tetragonal InRb2Te4Tl [I-4] | HSE | calculated Eg^dir 1.30 eV
MgBeS2 [P3m1] | HSE | calculated Eg^dir 4.31 eV